Simulation summary

[r2SCAN+rVV10] (112̄0)-oriented 180° domain wall in GaN with the wurtzite structure, armchair inversion domain wall, biaxial strain of -3% normal to the polar axis: mean bond length of Ga (inside a domain) = 1.915 Å, mean bond length of Ga (at the wall) = 1.906 Å, mean bond length of Ga (at the moving wall's transition state) = 1.901 Å